Simulation summary

crystal & system & functional & remark & average oxygen–silicon distance for the bonds that attach the adsorbate to the surface [Å] & Bader charge of the largest adsorbed moiety of a molecule, averaged over the molecules [e] & change in the cell's dipole moment from the uninhibited surface (positive if its positive end points outward) [e Å] \\
\hline
SiOCH, modeled as methylated amorphous SiO2 with 2.8 Si-CH3 and 1.4 OH per nm² & full inhibitor layer of butylphosphonic acid (bound by BuPO3H2 + OH* → PC4H10O3* + H2O), 1.45 nm² cell, 0.7 molecules per nm² & r2SCAN+rVV10 & another form might fill its gaps; one patch of a glass that a learned potential made; the slab may have a lower form & 1.64 & -0.84 & 0.27 \\